Simulation summary

V3WSi2C6 (#156) by DFT-r2SCAN => V/N 11 A^3/atom